DFT results

DFT (r2SCAN) predicts that CuMoNb2 [P4/mmm] has a DOS near E_F (about ±0.4 eV) of 0.744 states/eV per atom.
EAM (force field) predicts that Pd5Fe [Cmmm] has a Debye temperature Θ_D from the average sound velocity of 304.4 K.
DFT (r2SCAN) gives β-CuRbC2 an E_form of 0.18 eV/atom.
DFT (r2SCAN) predicts that Cr4VNb [Pmma] (superlattice with 2/2 periodicity) has a mean atomic volume of 13.0 Å^3/atom.